Computed values

| formula | theory | distance to the nearest Cu atom (at its lowest site) [Å] | height above the clean surface's outermost atom (at its lowest site) [Å] | Bader charge (at its lowest site) [e] | magnitude of its Hirshfeld spin moment (at its lowest site) [μB] | energy in the hcp hollow less that in the fcc hollow [eV] |
|---|---|---|---|---|---|---|
| a single Al adatom on Cu(111) under 1.5% of biaxial tension | r²SCAN+rVV10 | 2.40 | 1.85 | 0.87 | 0.00 | 0.020 |